When Ba2 H6 Zn1 (C2) is calculated with HSE06, the calculated minimum direct energy gap is 4.25 eV.
When Ga4 Re1 (P4/mmm) is calculated with r²SCAN, the density is 8.39 g/cm³, the formation energy with respect to competing phases is 321 meV per atom, the E_coh is 3.60 eV/atom and the electronic DOS g(EF) is 0.34 per eV per atom.
When β-V2N is calculated with r2SCAN+rVV10, the magnetic moment is 0.00 μB/atom.
We ran r2SCAN+rVV10 on K4MnSCl4 (P3m1) and found that its volume per atom is 27.8 Å3/atom.
When F5 K1 O2 V4 (Pmm2) is calculated with r2SCAN+U, the calculated minimum direct energy gap is 1.68 eV.
We ran r²SCAN on CsPtSn (F-43m) and found that its volume per atom is 39.5 Å3/atom.
When K1 N5 Ta2 Th1 (P4/mmm) (start: HSE06) is calculated with GW (G₀W₀@HSE06), the calculated band gap Eg is 0.42 eV.
When H1 O2 Rh1 (P2_12_12_1) (no spin) is calculated with r²SCAN, the E_form is -1.02 eV/atom.